{"compound": "tetragonal HgCd2 (001) surface", "space_group": "I4/mmm", "system": "4.3 Å thick film", "method": "DFT-PBEsol", "E_surf [J/m2]": 0.74}